{"formula": "a free-standing (100) film of 8 cation layers cut from tetragonal (P42/nmc) ZrO2", "case": "indexed on a 3.6 × 3.6 × 5.2 Å cell, with 5 H2O taken up on each face per 37 Å² cell", "xc": "r2SCAN+rVV10", "remark": "not checked against measurements", "avg. M–OH bond length (surface OH, bound to 3 cations) [angstrom]": 2.29, "average Bader charge of surface OH bonded to 3 cations [e]": -0.70, "average charge from Bader analysis for surface H2O not attached to any cation [e]": -0.01, "average M–H2O bond length for surface H2O coordinated to 1 cation [angstrom]": 2.36, "average Bader charge on surface H2O species coordinated to 1 metal atom [e]": -0.02}
{"formula": "a free-standing (101) film of 5 cation layers cut from tetragonal (P42/nmc) Hf0.5Zr0.5O2", "case": "indexed on a 3.6 × 3.6 × 5.2 Å cell, Hf and Zr in alternate planes, with 6 H2O taken up on each face per 45 Å² cell", "xc": "r2SCAN+rVV10", "remark": "not checked against measurements; some molecules are loosely bound and turn easily; sensitive to the arrangement of H", "⟨d(OH–cation)⟩ for OH shared by 3 cations (lower-vacuum-level surface) [angstrom]": 2.35, "atoms-in-molecules (AIM) charge averaged over OH species bonded to 3 cations on the face with the lower-lying vacuum level [e]": -0.72, "mean Bader charge of H2O bound to no cations (at the face with the lower vacuum level) [e]": 0.00, "average bond length of H2O bonded to 1 cation on the surface with the lower vacuum level [angstrom]": 2.53, "average net Bader charge of H2O with 1 cation neighbor at the lower-vacuum-level surface [e]": -0.02}
{"formula": "unsupported 8-cation-layer (101) slab cleaved from ferroelectric o-HfO2 (Pca21)", "case": "polar axis c, with 5 H2O taken up on each face per 36 Å² cell", "xc": "r2SCAN+rVV10", "remark": "not checked against measurements; it may have no barrier to the lower form; only metastable", "average M–(μ_3-OH) bond length at the P+ surface [angstrom]": 2.26, "average Bader charge of OH coordinated to 3 cations on the positively polarized surface [e]": -0.69, "mean Bader charge of H2O bound to no cations (at the polarization's positive face) [e]": 0.00, "mean bond length ⟨d⟩ between H2O and its 1 cation neighbour on the face with positive bound charge [angstrom]": 2.24, "mean q_Bader of H2O bound to 1 cation (P+ surface) [e]": -0.03}